DFT results

Compound & Symmetry & System & Theory & Remark & Result \\
\hline
cubic TaN & Fm-3m, No. 225 & randomly distributed H_N substitutional defects, 2.9 defects per 100 lattice sites, i.e. 6% of the N sublattice & GGA-PBEsol & the perfect host distorts too & typical H–H nearest-neighbor distance 3.90 Å; typical interatomic distance from hydrogen to the closest nitrogen atom 3.01 Å; typical interatomic distance from hydrogen to the closest tantalum atom 2.03 Å; typical N–N nearest-neighbor distance 2.89 Å; typical interatomic distance from nitrogen to the closest tantalum atom 2.17 Å; typical Ta–Ta nearest-neighbor distance 2.86 Å \\
cubic NiSi$_2$ & Fm-3m, No. 225 & randomly distributed H interstitials, 12.1 defects per 100 lattice sites & GGA-PBEsol & many defects may have changed form on relaxing; not fully relaxed & typical H–H nearest-neighbor distance 3.68 Å; typical interatomic distance from hydrogen to the closest nickel atom 2.64 Å; typical interatomic distance from hydrogen to the closest silicon atom 1.61 Å; typical Ni–Ni nearest-neighbor distance 3.72 Å; typical interatomic distance from nickel to the closest silicon atom 2.29 Å; typical Si–Si nearest-neighbor distance 2.59 Å \\
cubic RhAl & Pm-3m, No. 221 & randomly distributed H interstitials, 6.1 defects per 100 lattice sites & GGA-PBEsol & - & typical H–H nearest-neighbor distance 3.86 Å; typical interatomic distance from hydrogen to the closest aluminum atom 2.11 Å; typical interatomic distance from hydrogen to the closest rhodium atom 1.66 Å; typical Al–Al nearest-neighbor distance 2.94 Å; typical interatomic distance from aluminum to the closest rhodium atom 2.53 Å; typical Rh–Rh nearest-neighbor distance 2.95 Å \\
hexagonal WC & P-6m2, No. 187 & randomly distributed H_C substitutional defects, 5.9 defects per 100 lattice sites, i.e. 12% of the C sublattice & GGA-PBEsol & - & typical H–H nearest-neighbor distance 2.99 Å; typical interatomic distance from hydrogen to the closest carbon atom 2.65 Å; typical interatomic distance from hydrogen to the closest tungsten atom 2.03 Å; typical C–C nearest-neighbor distance 2.83 Å; typical interatomic distance from carbon to the closest tungsten atom 2.17 Å; typical W–W nearest-neighbor distance 2.82 Å \\
tetragonal Mo$_2$N & I4$_1$/amd, No. 141 & randomly distributed H_N substitutional defects, 6.2 defects per 100 lattice sites, i.e. 19% of the N sublattice & GGA-PBEsol & the perfect host distorts too; even the perfect host changes shape in PBEsol, so it may not keep this structure & typical H–H nearest-neighbor distance 3.92 Å; typical interatomic distance from hydrogen to the closest nitrogen atom 2.89 Å; typical interatomic distance from hydrogen to the closest molybdenum atom 1.97 Å; typical N–N nearest-neighbor distance 2.83 Å; typical interatomic distance from nitrogen to the closest molybdenum atom 2.09 Å; typical Mo–Mo nearest-neighbor distance 2.74 Å \\